First-principles data

formula  space group  functional  remark  energy of mixing from CoCu2In3 and IrCu2In3 in the P-3m1 structure [meV/atom]
In6Cu4IrCo  C2/m, no. 12  PET-OMat-S (machine-learned potential)  doubtful: the cell and its end members may not have kept one structure  2.103